Calculated properties

InGaZnO<sub>4</sub> with an amorphous structure, 24 Ga atoms, defect-free, quenched sample 1; r²SCAN (remark: such values missed their lab check; a learned potential made the glass); average magnitude of the ⁷¹Ga quadrupole coupling constant C_Q over all Ga atoms 15.7 MHz; average absolute nuclear quadrupole coupling constant (C_Q) of ⁷¹Ga for the 19 sites with 4-fold oxygen coordination 15.0 MHz; average absolute nuclear quadrupole coupling constant (C_Q) of ⁷¹Ga for the 5 sites with 5-fold oxygen coordination 18.6 MHz